A Ga atom (bonded to 4 O; 3.60 Å from the defect) at interstitial H (charge +1; as a hydroxyl; nearest metals Zn at 2.4 Å, Ga at 2.5 Å, In at 2.8 Å, In at 2.9 Å and Zn at 2.9 Å) in amorphous InGaZnO4 was studied in LAK on r2SCAN geometries (remark: such values missed their lab check; a learned potential made the glass; includes a lasting rearrangement of the glass), where its C_Q (e²qQ/h) of ⁷¹Ga equals 27.2 MHz.